DFT results

- KC2N2I (C2/m): DFT (r2SCAN) total magnetic moment per atom 0.0 μ_B/atom
- CsTl2VO4 (I-42m, no. 121): r2SCAN+rVV10 total magnetic moment per atom 0.0 μ_B/atom
- langbeinite-type Cs2Mg2W3O12: DFT (r2SCAN) total magnetic moment per atom 0.0 μ_B/atom
- LiTi2O4 (Imm2): DFT (r2SCAN) total magnetic moment per atom 0.0 μ_B/atom
- CsCl-type osmium monosilicide: DFT (r2SCAN) total magnetic moment per atom 0.0 μ_B/atom
- LaPdGe (Pnma, no. 62): DFT (r2SCAN) total magnetic moment per atom 0.0 μ_B/atom
- lead monosulfide (Cmcm, no. 63): rev-vdW-DF2 total magnetic moment per atom 0.0 μ_B/atom
- CsAuS (Cmcm): r2SCAN+rVV10 total magnetic moment per atom 0.0 μ_B/atom
- LaRh3Ga2 (P6/mmm, no. 191): DFT (PBE) total magnetic moment per atom 0.0 μ_B/atom
- Pb4Al2O7 (P-3m1, no. 164): DFT (r2SCAN) total magnetic moment per atom 0.0 μ_B/atom
- ScZrN2 (P42/mmc, no. 131): DFT (r2SCAN) total magnetic moment per atom 0.0 μ_B/atom
- caesium platinide (P63/mmc, no. 194): r2SCAN+rVV10 total magnetic moment per atom 0.0 μ_B/atom
- Os2CuAu2Al3 (P4/mmm, no. 123): DFT (PBEsol) total magnetic moment per atom 0.0 μ_B/atom
- Nb5Se4 (I4/m): DFT (r2SCAN) total magnetic moment per atom 0.0 μ_B/atom
- Mg2WMo2O8 (Cmc21, no. 36): DFT (r2SCAN) total magnetic moment per atom 0.0 μ_B/atom
- Ag2ZnCl6 (C2/m, no. 12): r2SCAN+rVV10 total magnetic moment per atom 0.0 μ_B/atom
- Au3PbGe (P4mm, no. 99): DFT (PBE) total magnetic moment per atom 0.0 μ_B/atom
- RbAlSiTe4 (Ama2): r2SCAN+rVV10 total magnetic moment per atom 0.0 μ_B/atom
- Li3Pd2Cu (P-3m1, no. 164): DFT (r2SCAN) total magnetic moment per atom 0.0 μ_B/atom
- ordered Hf0.5Zr0.5Se2S (Pm, no. 6): r2SCAN+rVV10 total magnetic moment per atom 0.0 μ_B/atom
- potassium acid carbonate (P1, no. 1): DFT (PBEsol) total magnetic moment per atom 0.0 μ_B/atom
- IrOsO2Br4 (C2/m, no. 12): optB86b-vdW (remark: the magnetic order is undecided) total magnetic moment per atom 0.0 μ_B/atom
- BaZn2S3 (P-4m2, no. 115): DFT (r2SCAN) total magnetic moment per atom 0.0 μ_B/atom
- In3AsSe2S (Cm, no. 8): HSE06+D3 total magnetic moment per atom 0.0 μ_B/atom
- LuZn2In2 (I4/mmm, no. 139): DFT (PBE) total magnetic moment per atom 0.0 μ_B/atom
- KLa2CuS4 (Cmcm): DFT (r2SCAN) total magnetic moment per atom 0.0 μ_B/atom
- Rb3TlCl4 (R-3m, no. 166): r2SCAN+rVV10 total magnetic moment per atom 0.0 μ_B/atom
- K2Na(BF4)3 (P-3c1, no. 165): r2SCAN+rVV10 total magnetic moment per atom 0.0 μ_B/atom
- Pb3MgTa2O9 (P3m1): DFT (r2SCAN) total magnetic moment per atom 0.0 μ_B/atom
- lithium metaphosphate (Pna21, no. 33): r2SCAN+rVV10 total magnetic moment per atom 0.0 μ_B/atom
- NaAl2 (Imma, no. 74): DFT (r2SCAN) total magnetic moment per atom 0.0 μ_B/atom
- BaAg2CuTe3 (Pm, no. 6): DFT (r2SCAN) total magnetic moment per atom 0.0 μ_B/atom